Calculated properties

Formula, Space group, System, Theory, Average Ni 2p3/2 screening shift [eV]
NdNi4Al, Cmmm, element: Ni, r2SCAN, -0.19